DFT results

CaB$_{2}$C$_{2}$ [I4/mcm]
functional: HSE
calculated bandgap: 1.0 eV

C$_{6}$H$_{18}$N$_{2}$O$_{10}$Te$_{2}$V$_{2}$ [P2$_{1}$/c]
functional: r2SCAN with spin–orbit coupling
spin splitting of the valence band: 0.00 meV
valence-band spin-splitting constant: 0.00 eV Å
conduction-band spin splitting: 0.00 meV
linear spin-splitting coefficient of the conduction band: 0.00 eV Å

Rb$_{2}$GeOTeSe [C2/m]
functional: r2SCAN+rVV10
per-atom electron population of the occupied Se(4p) states: 4.9
band center ε_4p − E$_{VBM}$ of occupied Se states: -1.30 eV

B2 NdTl
functional: r²SCAN
B$_{0}$: 58 GPa